Simulation summary

Within DFT (r2SCAN), HfTi2VCN3 (P4/mmm, #123) is found to have a volumetric mass density of 7.78 g cm⁻³, an E_hull (compound itself excluded from the hull) of 61 meV/atom, a cohesive energy of 6.85 eV/atom and an electronic DOS g(E_F) of 0.36 per eV per atom.

Within r2SCAN+rVV10, MoTeSe (R3m, #160) is found to have a volumetric mass density of 7.29 g cm⁻³, an E_hull (compound itself excluded from the hull) of 25 meV/atom and a cohesive energy of 4.24 eV/atom.

Na2MgSnS4 (P2/m, #10) was studied in r2SCAN+rVV10, where its volumetric mass density equals 3.30 g cm⁻³, its E_hull (compound itself excluded from the hull) equals 3 meV/atom and its cohesive energy equals 3.69 eV/atom.

Within DFT (r2SCAN), Ni2Ga2Al (P-3m1) is found to have a volumetric mass density of 6.98 g cm⁻³, an E_hull (compound itself excluded from the hull) of -7 meV/atom, a cohesive energy of 4.22 eV/atom and an electronic DOS g(E_F) of 0.25 per eV per atom.

Within DFT (PBEsol), Fe4Co3IrAl5Si3 (R3m, #160) is found to have a volumetric mass density of 7.57 g cm⁻³, an E_hull (compound itself excluded from the hull) of 44 meV/atom and an electronic DOS g(E_F) of 0.17 per eV per atom.

NaTi2SbO6 (R3, #146) was studied in DFT (r2SCAN), where its volumetric mass density equals 4.72 g cm⁻³, its E_hull (compound itself excluded from the hull) equals 47 meV/atom and its cohesive energy equals 5.61 eV/atom.

NiPtS2Br2 (R-3m, #166) was studied in r2SCAN+rVV10, where its volumetric mass density equals 6.23 g cm⁻³, its E_hull (compound itself excluded from the hull) equals 10 meV/atom and its cohesive energy equals 3.92 eV/atom.

Within DFT (r2SCAN), PbGe3O8 (P-3m1, #164) is found to have a volumetric mass density of 7.06 g cm⁻³ and a cohesive energy of 4.63 eV/atom.